Calculated properties

hybrid DFT (HSE06) run on ferroelectric orthorhombic HfO₂, Si_Hf-Hᵢ complex, charge 0, spin 1/2, about C1 symmetry, nucleus: O with 1 Si at 1.66 Å and 2 Hf at 2.10 to 2.26 Å, 1.66 Å from the atom with the most spin (remark: this charge is never the stable one; the electron may be partly the host's own; the sign means little, as η is near 1) finished: eQV_zz/h at the ¹⁷O nucleus = -3.47 MHz, η = 0.95
r2SCAN+rVV10 run on single Mo adatom at an A step (with a square microfacet) of Zn(0001) (remark: this method missed its lab check on metal adatoms; probably depends on the cell's size; functionals disagree on its spin; one such structure, met by chance) finished: adsorption energy from the free atom, once it has entered or rearranged the surface = -4.384 eV
RPBE ΔSCF on r2SCAN+rVV10 geometries run on pristine platinum (111) substrate, B atom (in BCl2; bonded to 2 Cl, and to 2 Pt of the surface) of the adsorbed product of the step BCl3 → BCl2* + Cl*, surface coverage 0.94 nm⁻² (remark: its lab check passed, but had no case like this; the program warned about the relaxation's electronic state; the product may have lower forms) finished: binding energy of the B 1s photoemission line (zero at the Fermi level, calibrated using one measured line) = 190.50 eV
rev-vdW-DF2 run on bare Al(111), band of the rock of CH3 bonded to N (the 2nd highest in wavenumber of 3 such; one mode per cell) at the reacting site after the step SiMe3* → SiMe2* + Me* (earlier: SiMe3(NMe2) dissociates at its bond to NMe2), 1.1 nm² cell (remark: not checked against measurements; the product may have lower forms) finished: out-of-plane IR intensity per cell = 0.7 km/mol
DFT (r2SCAN) run on Ru [P6₃/mmc], O_i–P_Ru defect pair, 96-site supercell, pair distance 1.66 Å, no shared host neighbors, O coordinated to 3 Ru (remark: not checked against measurements) finished: pair binding energy (positive when binding is favorable) = 1.359 eV
PBEsol ΔSCF on r2SCAN+rVV10 geometries run on (2×2) phase of fcc-site O on Ir(111) at 1/4 ML coverage, surface O atom (bonded to 2 Ir, and to Ru of the adsorbate; 0.4 Å above the adsorbate-free surface's top heavy atom) beside the adsorbed product of the step Ru(EtCp)2 → Ru(EtCp)* + EtCp*, surface coverage 0.98 nm⁻² (remark: its lab check passed, but had no case like this; the product may have lower forms) finished: binding energy of the O 1s photoemission line (zero at the Fermi level, calibrated using one measured line) = 530.23 eV
r2SCAN ΔSCF on r2SCAN+rVV10 geometries run on hydroxylated monoclinic ZrO2(-111), with 4.5 bridging OH per nm², surface Zr atom (bonded to 6 O, and to S of the adsorbate; 1.6 Å below the adsorbate-free surface's top heavy atom) beside intact adsorbed MeSH, coverage 0.75 per nm² (remark: its lab check passed, but had no case like this; at best metastable, as a reacted form is lower; less sure for a transition metal in a compound) finished: zirconium 3d5/2 core-electron binding energy shift (ΔCEBE) from the same level in the substrate = -0.28 eV, Zr 3d5/2 BE shift from the substrate line (initial-state part only) = -0.34 eV, Zr 3d5/2 XPS shift due to final-state effects, measured from the substrate's own peak = 0.06 eV
LAK on r2SCAN geometries run on amorphous 1:2:1 indium-gallium-zinc oxide, O atom (bonded to 1 In, 1 Ga and 1 Zn; 2.63 Å from the defect) at an O vacancy holding one H (charge -1; as H on metal; the missing O was bonded to 1 In, 1 Ga and 1 Zn; nearest metals In at 1.6 Å, Zn at 1.9 Å, Ga at 2.1 Å, Ga at 3.1 Å and Ga at 3.3 Å) (remark: such values missed their lab check; a learned potential made the glass; it may ionize in a larger cell; metals trap two of the electrons, and in HSE06 such forms are almost never as stable as charge +1; includes a lasting rearrangement of the glass) finished: ¹⁷O C_Q = 4.77 MHz
r2SCAN+rVV10 run on rhombohedral Bi₂Te₃ [R-3m], Taᵢ (remark: this charge state isn't settled) finished: nearest-neighbour Ta–Te distance, charge state +2 = 2.83 Å
DFT (r2SCAN) run on amorphous InGaZnO₄, Zn atom (with a share of the trapped electrons; neighbours O at 2.08, 2.08, 2.08 and 2.30 Å; nearest metal Zn at 2.53 Å; 1.79 Å from the defect) at an O vacancy with one H 3.5 Å away (charge -1; as H on metal; the missing O was bonded to 3 In and 1 Zn; the metals nearest to the vacant site are Zn at 1.5 Å, Zn at 1.7 Å, Zn at 1.8 Å, Zn at 2.4 Å and Zn at 3.2 Å) (remark: not checked against measurements; a learned potential made the glass; metals trap two of the electrons, and in HSE06 such forms are almost never as stable as charge +1; includes a lasting rearrangement of the glass; without the cell's charged background, about 0.2 eV higher per unit of positive charge; with the core hole its sign may differ) finished: initial-state Zn 1s core-level binding energy shift relative to the Zn average in the defect-free film = 0.64 eV, Zn 1s binding energy shift in the initial-state approximation, relative to the same atom without the defect = 0.62 eV
ωB97M-V//ωB97X-D3(BJ) run on gas-phase oxidative addition Rh(C2H4)Cp + HBr → RhH(C2H4)CpBr (remark: this method missed its lab check on transition metals' reaction enthalpies) finished: ΔHr(T = 298 K) = -153.6 kJ mol⁻¹, reaction Gibbs energy ΔrG at 100 °C and 1 bar = -98.6 kJ mol⁻¹, reaction Gibbs energy ΔrG at 200 °C and 1 bar = -83.6 kJ mol⁻¹, reaction Gibbs energy ΔrG at 300 °C and 1 bar = -68.5 kJ mol⁻¹, reaction Gibbs energy ΔrG at 400 °C and 1 bar = -53.5 kJ mol⁻¹
DFT (r2SCAN) run on interstitial C at the coincidence interface of C54 TiSi2(001) with N-terminated wurtzite AlN(000-1), one solute atom per 0.79 nm², matched at 4:9 surface cells, rotated by 0.1°, AlN strained by 2.5% and 1.9%, with a the shortest axis and c the longest (remark: this method missed its lab check; an idealized interface, with no sites tried inside the AlN; the fracture surfaces are metastable; the conductor would break within itself first; includes a transfer of charge that parted faces wouldn't have) finished: solute-induced change in the work of separation per solute atom in the Rice-Wang model, solute on the AlN side after fracture (negative = embrittling) = -0.59 eV, ΔW_sep (solute on the AlN fracture surface) = -0.12 J/m²
DD-r2SCAN run on gallium arsenide GaAs, Zn_Ga-v_As complex, μ_tot(q = +1) = 1 μB, μ_tot(q = 0) = 0 μB, q = 0 in a metastable atomic configuration (remark: one charge is never the lowest (negative U)) finished: trap level Et − Ev (+/0) = 0.14 eV, trap depth Ec − Et (+/0) = 1.21 eV
DFT-PBEsol run on 4-atom Ti cluster on the Rh(111) surface, before reaction with the surface (remark: the same calculation in r2SCAN+rVV10 missed its lab check) finished: energy of the heaped or upright form relative to the flat-lying form = 3.65 eV
DFT (r2SCAN) run on interfacial Zr in the Rh(111)/SiO₂(0001) coincidence interface (crystalline SiO₂, α-quartz structure, O-terminated), lowest-energy interstitial site, 1 solute per 0.81 nm², 13:4 surface-cell coincidence, twist 13.9°, SiO₂ strain -1.5% and -1.5% (remark: not checked against measurements; an idealized interface, with no sites tried inside the SiO2) finished: impurity segregation energy with respect to the substitutional position in bulk Rh (negative = attractive) = -2.68 eV
ωB97M-V/SMD//B3LYP-D4 run on breaking of the silicon–germanium bond of SiH₃-GeH₃, a cluster mimicking SiGe, by the F⁻ anion with the NH₄⁺ cation in water, extra explicit H2O: 3, etchant: 1 mol/L, preassociated, mechanism: associative (remark: this method missed its lab check; ωB97M-V's barriers for Ge and SiGe are far above those from measured etch rates) finished: contribution of the gas-phase electronic energy to Δ‡G at T = 25 °C = 45.8 kJ mol⁻¹, continuum solvation contribution to the Gibbs energy of activation at 25 °C = -16.5 kJ mol⁻¹, zero-point vibrational energy (ZPVE) contribution to the Gibbs energy of activation at 25 °C = -2.8 kJ mol⁻¹, thermal enthalpy contribution to ΔG‡ at 25 °C = 0.2 kJ mol⁻¹, entropic contribution (−TΔS‡) to the Gibbs free energy of activation at 25 °C = 47.0 kJ mol⁻¹
DD-r2SCAN run on beta-Si3N4 [P63/m], C on N's site next to Ge on Si's site, in its lowest form at each charge (remark: the supercell may bias an open shell's anisotropy; not checked against measurements) finished: minimum principal component of the elastic dipole tensor for q = 0 (positive = expansive) = 7.9 eV, middle principal value of the elastic dipole tensor Pij at q = 0 (positive = expands the crystal) = 14.7 eV, maximum eigenvalue of the elastic dipole tensor Pij for q = 0 (positive = expansive) = 16.1 eV
transition-state theory on PBE0-D3(BJ) run on gas-phase reaction Zr(OtBu)4 + NH3 → Zr(NH2)(OtBu)3 + tBuOH (remark: not checked against measurements; the saddle lies below the separated products; the barrier from the reactants' complex may be much higher) finished: log10 of the effective first-order rate constant in s⁻¹ for 100 Pa of coreactant at 400 °C = -2.5
harmonic transition-state theory on r2SCAN+rVV10//rev-vdW-DF2 run on the reaction SiH3Cl* → SiH2Cl* + H* on Ni/Si-terminated NiSi(111) precovered with 1.7 CH2CHCH2 per nm², 1.16 nm² cell (remark: the same calculation in rev-vdW-DF2 missed its lab check on clean surfaces' barriers; the barrier may be too low, as DFT didn't follow the whole path) finished: log10 of the forward rate constant in s⁻¹ at 200 °C = 13.0, log10 of the forward rate constant in s⁻¹ at 300 °C = 13.1, log10 of the forward rate constant in s⁻¹ at 400 °C = 13.1, log10 of the reverse rate coefficient in s⁻¹ per surface site at 300 °C, for unit coverages of the reacting species = 2.4, common logarithm of the reaction probability per surface collision from the gas phase at 300 °C, layer blocking not included = 0.0
r2SCAN on r2SCAN+rVV10 geometries run on bare Ge(100) p(2×2) surface with tilted dimers, surface Ge atom (bonded to 3 Ge, and to N of the adsorbate; 0.5 Å below the adsorbate-free surface's top heavy atom) beside the adsorbed product of the step NH3 → NH2* + H* (NH3 dissociates at a bond to H), surface coverage 0.78 nm⁻² (remark: the product may have lower forms) finished: net Bader charge of the germanium atom in the ground state = 0.57 e, atoms-in-molecules (AIM) charge on Ge with the core vacancy present and its charge counted = 0.32 e
r2SCAN+rVV10 run on zinc blende ZnO with Li on 16.7% of the cation sites and Y on 16.7% of the cation sites, stress-free, one quasi-random Zn32Li8Y8O48 cell (remark: not checked against measurements) finished: ΔE vs. wurtzite (B4) = 40.1 meV per formula unit
harmonic transition-state theory on r2SCAN+rVV10//rev-vdW-DF2 run on reaction SiH3Cl* → SiH2Cl* + H* on Si-terminated CoSi2(111) precovered with 2.7 Me-amd per nm², 1.49 nm² cell, Me-amd: N,N'-dimethylacetamidinate (remark: the same calculation in rev-vdW-DF2 missed its lab check on clean surfaces' barriers; the layer rearranges into a lower form than its reference; the layer has a lower arrangement that the search missed; DFT didn't follow the whole path) finished: log10 of the reverse rate coefficient in s⁻¹ per surface site at 300 °C, for unit coverages of the reacting species = -1.9
r2SCAN on HSE06 geometries run on alpha-Al2O3 [R-3c], N on O's site next to Si on Al's site, charge -1, spin 1/2, about C1 symmetry, nucleus: N with 1 Si at 1.68 Å and 3 Al at 1.85 to 1.96 Å, part of the defect, 1.68 Å from the atom with the most spin (remark: this charge is never the stable one) finished: ¹⁴N nuclear quadrupole coupling constant = 1.01 MHz, ∫(ρ↑ − ρ↓) dV over the atom's Voronoi cell = 0.040 electrons
r2SCAN+rVV10 run on B3 (zinc blende) Al₀.₇₅Sc₀.₂₅N with 8.33% of the anion sites substituted by As, cell and ions relaxed to zero stress, single Al₃₆Sc₁₂N₄₄As₄ SQS cell finished: effective number of nearest neighbors of As = 4.0, average bond distance of As to its bonded neighbors = 2.391 Å